DFT results

Within r2SCAN+rVV10, the (10-12) surface of LuMg2S3 (space group P-3m1) is found to have a work function of 2.27 eV.

Within DFT-PBEsol, thallium cadmium oxide (TlCd4O5) (space group I4/m) is found to have a volume of 13.5 Å³ per atom.

Within r2SCAN+rVV10, Ga2Te5 (space group Cmc21) is found to have a lattice thermal conductivity along a at 300 K by the Boltzmann equation in r2SCAN of 5.91 W/(m K), a lattice thermal conductivity along b at 300 K by the Boltzmann equation in r2SCAN of 1.44 W/(m K), a lattice thermal conductivity along c at 300 K by the Boltzmann equation in r2SCAN of 0.75 W/(m K), a free path beyond which half of the heat is carried at 300 K by the Boltzmann equation in r2SCAN of 26.5 nm, a mean lattice thermal conductivity with one isotope of each element at 300 K by the Boltzmann equation in r2SCAN of 2.74 W/(m K) and a share of the heat-carrying phonons' scattering that is by four-phonon collisions at 300 K by the Boltzmann equation in r2SCAN of 10.0 %.

Within DFT-r2SCAN, indium oxide (In14O15) (space group Cm) is found to have a volume of 18.0 Å³ per atom.